DFT results

1. monoclinic Cs<sub>2</sub>Rb<sub>2</sub>KSb<sub>2</sub>As<sub>2</sub> (space group C2/m): r2SCAN+rVV10 As–As nearest-neighbor distance 2.46 Å, d<sub>NN</sub>(Sb–As) 2.63 Å, d<sub>NN</sub>(Rb–As) 3.65 Å, d<sub>NN</sub>(Cs–As) 3.68 Å, d<sub>NN</sub>(K–Sb) 3.68 Å
2. orthorhombic ZrTi<sub>2</sub>Co (space group Cmcm): r²SCAN magnetization M 0.00 μ_B/atom
3. monoclinic C<sub>14</sub>H<sub>8</sub>Cl<sub>2</sub>O<sub>2</sub> (space group P2/c): r2SCAN+rVV10 C<sub>46</sub> 0.0 GPa
4. tetragonal Ir<sub>2</sub>ZrAl (space group P4/mmm): r²SCAN ε″ (interband, 0.5 eV) 16, ε″ (interband, 0.75 eV) 12, ε″ (interband, 1 eV) 7.3, ε″ (interband, 1.25 eV) 6.9, ε″ (interband, 1.5 eV) 11, ε″ (interband, 2 eV) 15
5. Ga2Sn3Br8 (space group C2/m): r2SCAN+rVV10 average Bader charge of Ga 0.67 e, average Bader charge of Sn 1.17 e, average Bader charge of Br -0.61 e
6. tetragonal Ti<sub>2</sub>CoGa (space group P4/mmm): r²SCAN (remark: metallic, and in good metals electrons carry most of the heat) B/G ratio 2.07, longitudinal wave speed c<sub>L</sub> 6.08 km s⁻¹, sound velocity v<sub>T</sub> (shear mode) 3.30 km s⁻¹, mean sound speed 3.68 km s⁻¹, Debye temperature (Θ<sub>D</sub>) 449 K, κ<sub>min</sub> 1.2 W/(m·K)
7. hexagonal Y(SH)<sub>3</sub> (space group P6<sub>3</sub>/m): r²SCAN d<sub>NN</sub>(H–S) 1.34 Å, d<sub>NN</sub>(Y–S) 2.87 Å
8. rhombohedral BaCaZn<sub>17</sub> (space group R3m): r²SCAN Zn–Zn nearest-neighbor distance 2.58 Å, d<sub>NN</sub>(Ca–Zn) 3.15 Å, d<sub>NN</sub>(Ba–Zn) 3.26 Å
9. tetragonal Ti<sub>4</sub>FeZn<sub>3</sub> (space group P4/mmm): r²SCAN Ti-3d N(E<sub>F</sub>) per eV per Ti atom 0.52, Fe-3d N(E<sub>F</sub>) per eV per Fe atom 0.32, Zn-3d N(E<sub>F</sub>) per eV per Zn atom 0.008
10. monoclinic Tl<sub>2</sub>PdF<sub>4</sub> (space group C2/m): r2SCAN with spin–orbit coupling band gap E<sub>g</sub> including spin-orbit coupling (r2SCAN) 1.84 eV
11. CaCuSiO4·H2O (space group P21/c): r2SCAN shifted to the HSE06 gap direct absorption edge (α = 1 μm⁻¹) 4.20 eV, calculated absorption onset relative to the band gap 0.02 eV, direct absorption edge (α = 10 μm⁻¹) 4.24 eV, linear absorption coefficient (direct transitions, 589 nm) 0.00 per μm, η<sub>max</sub> of an ideal 0.5 μm thick solar cell (direct transitions only) 0.0 %
12. tetragonal YZr<sub>2</sub>Ag (space group P4mm): r²SCAN bulk modulus B 80 GPa
13. monoclinic Cs<sub>4</sub>FeO<sub>4</sub> (space group P2<sub>1</sub>/c): r2SCAN+U effective mass of electrons 30.00 m0
14. rhombohedral CsLi<sub>2</sub>ScI<sub>6</sub> (space group R-3): HSE calculated energy band gap 3.49 eV
15. monoclinic SrBi<sub>3</sub> (space group C2/m): r2SCAN+rVV10 mean atoms-in-molecules (AIM) basin volume for Sr 21.6 Å³, mean atoms-in-molecules (AIM) basin volume for Bi 39.0 Å³
16. rhombohedral Rb<sub>3</sub>Y<sub>3</sub>SnSe<sub>8</sub> (space group R-3m): r2SCAN+rVV10 Rb-site V<sub>zz</sub> -5.87 ×10²¹ V/m², η of the EFG at Rb 0.34, size of the Rb NMR quadrupolar coupling C<sub>Q</sub> 18.9 MHz, highest NQR transition frequency for Rb 9.66 MHz, Y-site V<sub>zz</sub> 2.37 ×10²¹ V/m², η of the EFG at Y 0.04